MgHgTe2 [P-4m2] by DFT-HSE06 (remark: doubtful: it includes the strain energy of another functional's geometry) → E<sub>mix</sub> (ref. HgTe and MgTe, both F-43m) 8.410 meV atom⁻¹